Calculated properties

Calculations on the Fe-Pt-Ni compound FePtNi (P3m1, no. 156) with EAM (force field) yield a volume per atom of 12.1 Å³ per atom. With DFT (PBEsol), we obtain for Cd2HfGeO6 (R3) a formation energy per atom of -2.01 eV atom⁻¹. With PET-MAD-S 1.6 (machine-learned potential), we obtain for the Sr-Hg compound SrHg2 (P6/mmm, no. 191) a c44 of 12.81 GPa, a Hill-averaged Poisson ratio of 0.299, an isotropic aggregate V_P of 2.352 km/s, a transverse sound velocity v_t of the polycrystalline aggregate of 1.260 km/s and a Debye characteristic temperature from elastic data of 136.8 K. Calculations on Nb4VC5 (R-3m) (at 2 GPa) with DFT (PBEsol) yield a relative volume change of -0.616 %. With r²SCAN+D4, we obtain for BiSb3SeTe5 (R3m, no. 160) a calculated smallest valence-to-conduction band gap at the same k-point of 0.220 eV. Calculations on the Al-Cu compound AlCu (Pm-3m, no. 221) with DFT (PBE) yield a lattice parameter a of 2.995 Å, a density of 5.596 g cm⁻³ and an average nearest-neighbour interatomic distance of 2.594 Å. In the lab, AlCu (η, C2/m) shows a density of 5.31 g/cm³. With r2SCAN meta-GGA, we obtain for the Ir-Co-Al compound Ir2CoAl3 (C2/m, no. 12) (+1.2% [010] uniaxial strain) (remark: doubtful) an average DOS within approximately ±0.4 eV of the Fermi level of 0.271 states/eV per atom and a spin polarization P close to the Fermi level of 45.41 %. Calculations on the Mg-In compound Mg5In (P-62m, no. 189) (under biaxial strain of +1.6% in the (0001) plane) with r2SCAN meta-GGA (remark: doubtful) yield an average DOS within approximately ±0.2 eV of the Fermi level of 0.402 states/eV per atom.